Calculated properties

crystal & system & method & remark & result \\
\hline
vacant O site near the boundary between non-crystalline Al₂O₃ and non-crystalline InGa₃Zn₂O₈ & 3.1 Å into the amorphous Al2O3 from interface 2, at a site bonded to 3 Al & HISS & one site in one model; one charge is only metastable; a lower structure may be missing; the same calculation in HSE06 missed its lab check & thermodynamic charge-state transition energy (+2/+1) measured from the valence band top of amorphous InGa₃Zn₂O₈ 5.33 eV; thermodynamic charge-state transition energy (+2/0) measured from the valence band top of amorphous InGa₃Zn₂O₈ 4.80 eV \\
an O vacancy near the interface of amorphous HfO2 on amorphous InGa3Zn2O8 & 6.3 Å into the amorphous InGa3Zn2O8 from interface 2, at a site bonded to 3 Ga + 1 Zn & hybrid DFT (HSE06) & one site in one model; a metastable level; this method missed its lab check & thermodynamic charge-state transition energy (+1/0) measured from the valence band top of amorphous InGa₃Zn₂O₈ 1.72 eV; separation between the amorphous InGa₃Zn₂O₈ conduction-band edge and the +1/0 trap level, EC − Et 1.14 eV; thermodynamic charge-state transition energy (+1/0) measured from the valence band top of amorphous HfO₂ 1.46 eV; separation between the amorphous HfO₂ conduction-band edge and the +1/0 trap level, EC − Et 4.09 eV \\